{"compound": "one Re atom on free-standing graphene with a six-atom hole (one ring) whose 6 rim atoms each carry one F", "system": "where it lands", "method": "r²SCAN+rVV10", "Bader partial charge of rhenium [e]": 0.60, "Hirshfeld-partitioned spin magnetization on Re [μB]": 4.55, "total spin magnetic moment [μB]": 5, "nearest-neighbor Re–C distance [Å]": 2.06}
{"compound": "one Re atom on a free-standing h-BN monolayer with a four-atom vacancy (one B atom plus its three nearest neighbors removed)", "system": "where it lands", "method": "r²SCAN+rVV10", "Bader partial charge of rhenium [e]": 0.28, "Hirshfeld-partitioned spin magnetization on Re [μB]": 2.45, "total spin magnetic moment [μB]": 3, "nearest-neighbor Re–B distance [Å]": 2.26}
{"compound": "Cu", "space_group": "Fm3̄m", "system": "Cu-site Re at the (111) ISF", "method": "DFT (r2SCAN)", "Bader charge of Re at the site nearest the fault plane [e]": 0.02, "dNN(Re), site closest to fault plane [Å]": 2.555, "rhenium Bader net charge away from the fault (bulk-like site) [e]": 0.01, "Re nearest-neighbour distance far from the fault plane [Å]": 2.558, "relaxation volume far from the fault [Å³]": 4.4}